Relaxed structures from a DFT study of these cases:
- C on O's site with added F near the interface of amorphous Al2O3 on amorphous InGaZnO4
- C on O's site near the interface of amorphous Al2O3 on amorphous InGaZnO4

They can include metastable forms and reference structures, such as a clean host or a free molecule. Learned potentials proposed many of the starting structures, and made any amorphous part.

A periodic cell (Al52CFGa20In20O157Zn20, charge -1), relaxed in HSE06:
271
Lattice="11 0 0 0 11 0 0 0 25.6374" pbc="T T T"
Ga 8.294 3.701 0.265
O 7.595 9.436 0.254
O 0.267 9.888 0.257
In 2.573 3.89 0.476
Zn 6.85 0.186 0.576
Zn 3.614 0.457 0.651
O 5.709 7.177 0.682
Ga 5.678 5.265 1.026
O 8.98 5.286 1.007
In 10.949 6.095 1.07
In 3.546 7.464 1.1
O 1.376 7.671 1.115
In 9.418 9.032 1.108
O 5.851 3.15 1.176
O 3.833 5.34 1.296
O 3.334 9.717 1.541
O 3.067 2.147 1.582
O 9.017 2.634 1.589
O 0.362 0.914 1.742
Zn 10.926 2.836 1.66
Zn 1.475 9.608 1.846
O 5.597 0.214 2.118
O 0.855 4.451 2.162
Ga 5.745 1.973 2.535
O 9.761 7.427 2.504
O 8.831 10.356 2.696
O 6.381 5.478 2.803
Zn 8.498 5.704 2.863
Ga 10.399 0.199 3.133
O 4.299 7.689 3.084
Ga 2.808 1.9 3.361
In 4.341 9.851 3.395
Zn 8.699 2.722 3.482
O 0.494 9.662 3.542
O 1.269 6.694 3.773
O 7.045 1.803 3.861
O 4.555 2.539 3.862
Zn 4.948 4.565 3.877
Ga 1.339 4.819 3.921
Ga 10.88 7.874 3.924
In 6.135 7.302 4.013
O 2.909 0.234 4.062
O 9.146 4.428 4.204
O 1.612 2.893 4.264
O 9.958 1.437 4.361
O 6.076 9.379 4.496
In 7.595 10.856 4.534
O 3.195 5.042 4.562
Zn 3.069 7.04 4.551
O 7.951 6.924 4.878
Zn 1.715 10.061 5.113
O 3.204 8.83 5.284
O 6.141 4.032 5.405
Ga 5.653 2.223 5.478
Zn 10.939 2.624 5.543
O 0.665 4.667 5.749
O 10.675 7.96 5.702
O 5.122 6.738 5.807
In 8.14 5.02 5.861
O 8.919 10.129 5.924
O 6.504 0.774 6.182
In 2.6 3.77 6.201
O 4.09 2.266 6.599
Zn 0.205 6.3 6.647
In 8.711 8.171 6.56
In 4.757 8.592 6.667
Zn 5.448 5.171 6.922
O 1.011 10.435 6.876
O 1.327 2.272 6.976
O 9.589 2.282 7.134
O 9.299 6.228 7.239
Zn 2.663 0.736 7.32
In 9.928 0.135 7.441
O 6.786 8.706 7.582
O 7.213 4.593 7.706
O 1.637 7.124 7.679
O 4.165 10.368 7.716
O 3.79 4.627 7.798
Ga 0.99 8.816 7.9
In 6.287 10.908 8.11
O 10.168 8.912 8.403
In 7.941 2.624 8.51
Ga 4.298 2.814 8.46
In 0.163 2.931 8.601
O 8.256 0.31 8.744
O 5.957 1.966 8.747
O 4.311 7.776 8.688
Zn 8.543 5.574 8.922
Zn 2.94 6.234 8.871
O 2.958 1.614 9.117
O 1.941 9.56 9.321
O 10.825 0.936 9.354
O 9.461 3.899 9.357
In 6.277 7.905 9.55
Ga 3.766 9.46 9.462
O 1.502 4.049 9.666
Zn 1.555 0.276 9.985
O 8.174 7.198 10.017
O 5.577 9.889 9.95
Ga 9.884 8.065 10.066
O 4.359 3.453 10.251
F 7.052 4.26 10.336
O 10.936 6.7 10.434
Ga 2.559 2.849 10.679
In 9.307 0.418 10.757
O 7.974 1.949 10.782
Zn 5.988 2.342 10.798
O 3.133 6.252 10.864
O 5.649 6.454 11.071
O 9.747 9.473 11.302
In 8.933 3.637 11.403
In 1.118 5.408 11.445
O 1.84 1.355 11.499
Ga 4.487 4.865 11.481
O 3.404 9.31 11.554
Ga 4.224 7.558 11.906
Zn 7.473 6.615 11.983
Zn 5.286 10.336 12.024
O 10.834 3.708 12.088
O 2.597 4.02 12.134
O 5.332 1.169 12.166
O 5.793 8.533 12.402
O 8.469 5.143 12.639
O 10.056 1.031 12.741
Ga 0.874 1.292 13.026
C 5.236 4.067 13.134
Ga 9.833 9.02 13.127
O 8.306 7.961 13.245
Ga 2.357 9.16 13.246
O 0.579 8.334 13.394
O 3.279 7.464 13.468
Ga 5.847 2.235 13.569
O 0.751 5.59 13.65
Al 10.997 4.037 13.811
O 1.625 10.818 13.838
O 7.679 2.58 13.904
Zn 3.401 3.86 13.875
O 6.126 4.891 13.878
Ga 6.746 8.648 13.975
Al 7.945 4.394 14.142
O 6.529 10.423 14.182
O 1.057 2.673 14.253
Al 0.652 7.022 14.611
O 9.568 10.086 14.602
In 9.151 1.219 14.741
O 9.59 3.974 14.871
O 3.152 9.316 15.074
O 5.34 1.633 15.348
O 7.667 5.695 15.33
Al 3.628 7.584 15.334
O 5.806 7.662 15.312
Al 5.82 5.727 15.479
O 4.054 5.829 15.463
O 10.234 7.372 15.601
Al 1.99 10.522 15.609
Al 6.23 0.121 15.729
O 3.065 3.514 15.794
O 1.931 6.905 15.773
Al 9.889 9.117 16.044
Al 1.32 2.59 16.098
Al 2.466 5.218 16.188
O 7.86 0.53 16.286
O 2.25 1.104 16.261
Al 8.734 6.679 16.287
O 10.523 1.991 16.352
Al 4.646 2.891 16.424
O 0.76 4.347 16.418
O 0.528 9.776 16.381
O 8.252 8.43 16.457
O 5.789 4.235 16.632
Al 9.878 3.695 16.712
O 5.588 9.871 16.82
Al 6.542 8.277 16.986
O 8.112 3.027 17.263
O 9.1 5.286 17.332
O 3.978 7.799 17.324
Al 7.305 4.608 17.535
O 6.816 6.497 17.485
O 2.772 10.292 17.693
Al 7.951 1.372 17.821
O 4.317 2.069 17.92
O 2.617 5.321 17.937
Al 4.234 9.433 17.851
Al 2.67 1.141 18.125
O 1.561 2.599 18.096
Al 1.026 9.668 18.088
Al 2.799 6.994 18.383
Al 1.156 4.395 18.536
O 10.365 3.561 18.561
O 1.428 8.05 18.611
O 10.24 9.174 18.579
O 6.53 0.688 18.661
O 9.367 0.933 18.785
Al 10.945 1.875 18.772
O 6.746 8.601 18.77
O 0.886 0.258 18.887
O 0.168 5.837 18.951
Al 9.491 5.129 19.23
Al 7.26 6.894 19.223
O 7.48 4.84 19.335
Al 10.745 7.527 19.322
O 8.994 6.939 19.424
Al 5.147 1.626 19.462
Al 9.52 10.39 19.646
O 4.574 9.452 19.651
Al 6.407 10.087 19.793
O 3.395 0.979 19.859
O 3.523 6.829 19.98
O 1.911 4.293 20.315
O 6.01 6.494 20.436
O 0.484 1.947 20.526
O 6.01 2.897 20.45
O 8.026 10.256 20.497
Al 0.986 0.226 20.766
Al 6.212 4.708 20.772
Al 4.882 7.858 20.77
O 5.607 0.455 20.885
O 2.113 9.82 20.879
Al 3.78 10.575 20.92
O 9.799 4.755 20.952
Al 2.98 5.523 21.03
O 0.151 7.549 21.047
O 10.45 10.412 21.108
Al 1.358 3.077 21.466
O 6.207 8.904 21.496
O 4.401 4.631 21.638
Al 6.621 1.753 21.79
Al 0.088 5.826 21.805
Al 1.714 8.21 21.798
O 3.64 8.264 22.049
O 1.857 6.305 22.146
Al 7.647 9.679 22.117
O 8.293 2.369 22.217
O 7.226 4.879 22.31
Al 8.913 4.22 22.389
O 2.719 2.482 22.504
O 1.019 0.473 22.574
O 0.464 4.001 22.636
O 3.889 10.973 22.727
Al 4.167 3.414 22.901
Al 10.632 10.248 22.89
O 7.054 0.153 23.013
O 9.076 9.083 22.984
O 5.641 2.462 23.105
O 9.816 5.96 23.092
Al 2.492 0.877 23.322
O 0.794 8.877 23.298
Al 6.603 5.755 23.716
O 5.061 6.457 23.667
Al 4.16 7.911 23.666
Al 5.386 10.82 23.657
Al 8.682 1.682 23.823
Al 9.289 7.473 23.756
O 9.993 0.517 24.181
O 9.326 3.526 24.181
O 7.602 7.153 24.21
Al 0.112 3.888 24.318
O 5.384 9.138 24.258
O 4.07 3.482 24.672
O 2.837 8.021 24.783
O 2.159 0.518 24.973
Al 5.715 2.635 24.995
Al 1.054 8.393 25.023
O 5.194 0.811 25.121
O 7.5 1.943 25.139
O 6.678 4.583 25.096
O 1.031 5.089 25.192
O 10.269 7.664 25.223
Al 6.56 8.197 25.203
O 0.568 2.543 25.358
Al 0.449 0.716 25.51

A periodic cell (Al52Ga20In20O158Zn20), relaxed in r2SCAN:
270
Lattice="11 0 0 0 11 0 0 0 25.6374" pbc="T T T"
O 7.619 9.447 0.242
Ga 8.284 3.712 0.322
O 0.311 9.898 0.263
In 2.585 3.884 0.476
Zn 6.935 0.215 0.63
O 5.72 7.131 0.637
Zn 3.651 0.454 0.677
Ga 5.704 5.229 1.045
O 8.984 5.293 1.053
In 10.965 6.108 1.113
In 3.562 7.442 1.113
O 1.397 7.682 1.131
In 9.448 9.046 1.133
O 5.927 3.152 1.16
O 3.857 5.319 1.304
O 3.362 9.709 1.522
O 3.151 2.149 1.58
O 9.04 2.612 1.602
Zn 10.943 2.844 1.7
O 0.413 0.936 1.766
Zn 1.507 9.6 1.877
O 5.658 0.222 2.148
O 0.903 4.446 2.142
Ga 5.758 2.003 2.544
O 9.776 7.444 2.549
O 8.835 10.427 2.652
O 6.438 5.438 2.811
Zn 8.562 5.701 2.946
O 4.369 7.681 3.069
Ga 10.424 0.224 3.153
Ga 2.846 1.936 3.361
In 4.366 9.848 3.384
Zn 8.733 2.751 3.508
O 0.505 9.679 3.55
O 1.286 6.711 3.752
O 7.066 1.864 3.867
O 4.589 2.604 3.877
Ga 1.379 4.838 3.902
Zn 5.022 4.619 3.962
In 6.229 7.285 3.988
Ga 10.905 7.896 3.975
O 2.958 0.269 4.054
O 1.628 2.913 4.252
O 9.23 4.418 4.274
O 9.975 1.44 4.407
O 3.229 5.068 4.546
Zn 3.103 7.047 4.524
In 7.607 10.881 4.495
O 6.083 9.369 4.564
O 8.029 6.893 4.929
Zn 1.754 10.126 5.093
O 3.197 8.84 5.22
Ga 5.701 2.264 5.477
Zn 10.948 2.735 5.503
O 6.212 4.068 5.519
O 0.707 4.692 5.736
O 5.163 6.718 5.769
O 10.757 7.998 5.775
O 8.952 10.132 5.863
In 8.207 4.981 5.987
O 6.558 0.816 6.172
In 2.645 3.817 6.201
In 4.87 8.649 6.492
O 4.127 2.304 6.601
In 8.744 8.186 6.595
Zn 0.239 6.284 6.656
O 1 10.502 6.829
O 1.345 2.312 6.98
Zn 5.527 5.274 7.023
O 9.584 2.464 7.096
In 9.954 0.275 7.284
Zn 2.679 0.818 7.254
O 9.375 6.211 7.321
O 6.813 8.776 7.585
O 4.142 10.414 7.551
O 1.613 7.144 7.708
O 3.825 4.668 7.844
Ga 0.921 8.842 7.776
O 7.213 4.692 7.957
In 6.284 10.929 8.054
Ga 4.356 2.882 8.448
O 10.121 8.94 8.387
In 7.913 2.682 8.477
In 0.161 2.999 8.588
O 4.33 7.752 8.578
O 8.272 0.403 8.651
O 5.937 1.945 8.798
Zn 2.94 6.268 8.815
O 3.031 1.683 9.135
Zn 8.903 5.638 9.115
Ga 3.711 9.456 9.158
O 1.903 9.569 9.244
O 10.833 0.99 9.334
O 9.423 3.816 9.543
In 6.248 7.898 9.498
O 1.524 4.099 9.707
Zn 1.552 0.285 9.943
O 5.413 9.921 9.89
Ga 9.848 8.099 10.027
O 8.11 7.23 10.112
O 4.522 3.521 10.322
O 10.66 6.53 10.355
In 9.212 0.379 10.588
Ga 2.606 2.864 10.632
O 7.811 1.968 10.823
Zn 5.886 2.156 10.839
O 3.057 6.362 10.837
O 5.589 6.436 11.303
O 9.757 9.487 11.279
In 1.083 5.468 11.42
O 1.908 1.366 11.479
Ga 4.357 4.991 11.457
In 9.178 3.297 11.595
O 3.201 9.361 11.611
Zn 4.875 10.429 11.775
Ga 4.16 7.672 11.942
Zn 7.531 6.598 12.002
O 2.751 4.077 12.108
O 0.016 3.751 12.219
O 5.133 1.206 12.336
O 8.184 4.862 12.443
O 5.651 8.786 12.435
O 9.991 1.227 12.636
Ga 0.839 1.319 12.934
O 5.037 4.054 13.104
Ga 9.764 8.991 13.07
Ga 2.262 9.197 13.249
O 8.171 8.008 13.254
O 0.52 8.344 13.333
O 3.214 7.467 13.488
O 0.785 5.669 13.604
Zn 3.203 3.519 13.835
O 1.485 10.848 13.849
Ga 6.099 1.341 13.855
O 7.6 2.407 13.912
O 6.001 4.749 13.918
Al 0.14 4.095 13.994
Ga 6.621 8.817 13.973
Al 7.833 4.245 14.058
O 1.227 2.637 14.199
O 9.535 10.114 14.496
O 6.508 10.599 14.514
Al 0.639 7.08 14.583
In 9.234 1.221 14.745
O 9.527 3.891 14.737
O 3.073 9.34 15.076
O 7.6 5.646 15.187
Al 3.578 7.607 15.325
O 5.75 7.703 15.29
O 4.012 5.846 15.441
Al 5.759 5.736 15.49
O 10.166 7.419 15.492
O 5.387 1.615 15.573
Al 1.907 10.538 15.598
O 3.119 3.501 15.751
O 1.879 6.936 15.785
O 0.723 4.339 15.999
Al 9.799 9.171 15.973
Al 1.354 2.566 16.077
Al 2.429 5.226 16.095
Al 8.671 6.686 16.146
Al 6.321 0.227 16.311
O 2.262 1.085 16.283
O 10.565 2.012 16.304
O 8.111 0.439 16.385
O 8.189 8.443 16.394
O 0.435 9.811 16.385
Al 4.649 2.931 16.511
Al 9.891 3.737 16.609
O 5.776 4.269 16.674
Al 6.504 8.245 16.983
O 5.537 9.797 16.953
O 8.179 3.079 17.106
O 9.131 5.337 17.219
O 3.921 7.736 17.33
O 6.832 6.473 17.403
Al 7.338 4.617 17.474
O 2.726 10.264 17.731
Al 8.081 1.487 17.796
O 2.508 5.265 17.858
Al 4.145 9.349 17.91
O 4.178 2.188 17.997
O 1.528 2.649 18.044
Al 0.971 9.672 18.094
O 6.442 0.962 18.19
Al 2.63 1.134 18.151
Al 2.717 6.932 18.367
O 10.378 3.601 18.482
O 1.382 8.038 18.588
O 10.221 9.204 18.645
Al 1.187 4.373 18.7
Al 10.944 1.911 18.79
O 6.754 8.511 18.772
O 0.868 0.298 18.868
O 9.35 1.022 18.901
O 0.193 5.828 19.004
Al 9.501 5.127 19.213
Al 7.262 6.816 19.192
O 7.526 4.809 19.27
Al 10.723 7.536 19.343
Al 5.167 1.619 19.385
O 8.993 6.913 19.406
O 4.536 9.315 19.695
Al 9.491 10.421 19.687
O 3.39 0.92 19.862
Al 6.359 9.798 19.946
O 3.467 6.743 19.964
O 6.065 2.837 20.422
O 1.94 4.234 20.361
O 5.978 6.404 20.366
O 0.496 1.974 20.518
O 7.995 10.174 20.488
O 5.707 0.38 20.66
Al 0.978 0.235 20.766
Al 6.213 4.64 20.764
Al 4.828 7.721 20.8
O 9.807 4.724 20.936
O 2.061 9.784 20.852
Al 3.732 10.5 20.898
Al 2.98 5.477 21.08
O 0.122 7.548 21.07
O 10.421 10.474 21.144
Al 1.364 3.036 21.539
O 6.227 8.771 21.5
O 4.42 4.575 21.612
Al 6.665 1.67 21.773
Al 0.068 5.817 21.817
Al 1.687 8.195 21.82
O 3.613 8.239 22.047
Al 7.661 9.615 22.149
O 8.33 2.331 22.232
O 1.838 6.28 22.154
O 7.239 4.856 22.281
Al 8.925 4.202 22.392
O 2.75 2.471 22.524
O 1.065 0.489 22.558
O 0.45 3.988 22.657
O 3.941 10.961 22.67
O 6.985 0.089 22.931
Al 4.209 3.386 22.909
Al 10.651 10.268 22.92
O 9.102 9.078 23.007
O 5.67 2.411 23.071
O 9.794 5.947 23.086
Al 2.543 0.86 23.323
O 0.814 8.894 23.309
O 5.06 6.418 23.539
Al 6.614 5.743 23.696
Al 4.165 7.872 23.668
Al 5.384 10.789 23.697
Al 9.296 7.46 23.783
Al 8.777 1.743 23.868
O 10.048 0.534 24.197
O 9.347 3.534 24.206
O 7.596 7.158 24.188
O 5.387 9.1 24.253
Al 0.13 3.91 24.355
O 4.117 3.473 24.671
O 2.844 7.985 24.775
O 2.208 0.51 24.972
Al 5.756 2.615 24.985
Al 1.073 8.39 25.041
O 5.216 0.8 25.133
O 7.533 1.908 25.132
O 6.707 4.567 25.062
O 1.046 5.135 25.186
O 10.288 7.661 25.233
Al 6.585 8.2 25.224
O 0.621 2.558 25.374
Al 0.507 0.723 25.546
